DFT results

Within rVV10, ScB2N3 in Fmm2 (on the lattice of AlB2N3) (remark: doubtful) is found to have a direction-averaged hole mass mh (harmonic mean) of 1.920 m_0.
PbBF4I in #216 was studied in revPBE, where its direction-averaged hole mass mh (harmonic mean) equals 1.616 m_0.
Within AM05, Sn2GeSiO8 in Cmm2 (+2% biaxial strain in the (001) plane) is found to have a direction-averaged hole mass mh (harmonic mean) of 1.602 m_0, a strain-induced change in total energy of 7.518 meV atom⁻¹ and an avg. in-plane stress (+ = tension) of 5.416 GPa.
Within GGA-PBEsol, SnSi3O8 in #25 is found to have a direction-averaged hole mass mh (harmonic mean) of 1.386 m_0.
Within LAK, GaAlAsP in #8 (uniaxially strained by +3% along [100]) is found to have a direction-averaged hole mass mh (harmonic mean) of 0.285 m_0.
Within GGA-PBE, calcite-type GaBO3 (biaxially strained by +3% in the (0001) plane) (remark: doubtful) is found to have a direction-averaged hole mass mh (harmonic mean) of 1.481 m_0 and a strain-induced change in total energy of 21.32 meV atom⁻¹.
LuSi2TaO8 in #82 ((001) in-plane biaxial strain of +2.4%, no out-of-plane cell relaxation) was studied in GGA-PBE (remark: doubtful), where its direction-averaged hole mass mh (harmonic mean) equals 1.605 m_0.
MgHg3Zn2S6 in #156 was studied in GLLB-SC, where its direction-averaged hole mass mh (harmonic mean) equals 0.373 m_0.